First-principles data

1. Ti3Pt4 in I4/mmm: PBEsol volume 15.6 Å³/atom